Within GGA-PBEsol, the ZrCoBC(100) surface in P4/nmm (5.0 Å slab) is found to have a calculated band gap of 0.00 eV.
the Rb3OI(11-20) surface in P63/mmc (11.6 Å slab) was studied in GGA-PBEsol, where its calculated band gap equals 0.61 eV.
Lu2MoWN6 in R3 was studied in r2SCAN meta-GGA, where its calculated band gap equals 1.66 eV.
Within PBEsol+DMFT, CoTeI in C2/m is found to have a calculated band gap of 0.30 eV.
In the lab, SrTiO3 (cubic perovskite, Pm-3m) shows a band gap of 3.2 eV. Within HSE06 hybrid DFT, strontium titanium trioxide in Amm2 is found to have a calculated band gap of 3.39 eV.
The (110) surface of Fe2CoPd3 in P4/mmm (11.2 Å film) was studied in HSE06 hybrid DFT, where its calculated band gap equals 0.00 eV.
Within r2SCAN meta-GGA, CaYCuTe3 in P21/m is found to have a calculated band gap of 0.65 eV.
Ga4SiO8 in C2/m was studied in HSEsol, where its calculated band gap equals 4.51 eV.